Simulation summary

1. 4H-SiC (space group P6₃mc) with 0.781% of the Si atoms replaced by N (3.8×10²⁰ cm⁻³), uncharged dopants in a regular array, each on a quasi-cubic site next to 4 carbon atoms, r2SCAN lattice as before doping, mirror-only site symmetry, SOC ignored: DFT (r2SCAN) (remark: not checked against measurements; another form is close in energy, and other methods may prefer it) total magnetic moment per dopant 1 μ_B, magnetic moment of the nitrogen atom 0.22 μ_B, local magnetic moment on the neighbors of N 0.28 μ_B
2. R3m-structured InGaZnO4 with 7.7×10²⁰ W atoms per cubic centimeter in place of 6.25% of its Ga atoms, Ga and Zn on distinct layers, neutral supercell dopants, host r2SCAN lattice constants, 3m site symmetry, SOC neglected: LAK on r2SCAN geometries (remark: not checked against measurements; another form is close in energy, and other methods may prefer it) total magnetic moment per dopant 2.02 μ_B, magnetic moment of the tungsten atom 1.55 μ_B, local magnetic moment on the neighbors of W 0.16 μ_B
3. Hf-doped InAs (F-43m, 5.6×10²⁰ cm⁻³, 3.12% of In sites substituted), periodically arranged neutral impurities, cell dimensions from r2SCAN+rVV10 for the undoped crystal, no spin-orbit interaction: TASK on r2SCAN geometries (remark: not checked against measurements; dopant states pin the Fermi level, so the carrier count is an estimate) total magnetic moment per dopant 0.63 μ_B, magnetic moment of the hafnium atom 0.36 μ_B, local magnetic moment on the neighbors of Hf -0.06 μ_B
4. In2O3 (space group Ia-3) with 6.25% of the In atoms replaced by Ce (1.9×10²¹ cm⁻³), periodic supercell, dopant charge state q = 0, site next to 6 O, undoped r2SCAN cell parameters, site point group 2, SOC not included: DFT (r2SCAN) (remark: not checked against measurements; another form is close in energy, and other methods may prefer it; dopant states pin the Fermi level, so the carrier count is an estimate) total magnetic moment per dopant 0.66 μ_B, magnetic moment of the cerium atom 0.61 μ_B, local magnetic moment on the neighbors of Ce -0.04 μ_B